{"formula": "wurtzite GaN", "case": "As-for-N substitution neighboring a Fe-for-Ga substitution (As_N–Fe_Ga), charge 0, spin 5/2, about C3v symmetry, nucleus: Ga with 4 N at 1.96 to 1.97 Å, 5.62 Å from the atom with the most spin", "xc": "HSE06", "e²qQ/h for ⁶⁹Ga [MHz]": 5.92, "η": 0.00, "site spin magnetisation (Voronoi-cell integration) [electrons]": 0.005, "s contribution to the site's PAW-sphere spin magnetisation [electrons]": -0.001, "p-projected spin magnetization within the atom's PAW sphere [electrons]": -0.001, "d-orbital spin population in the atom's PAW sphere [electrons]": 0.001}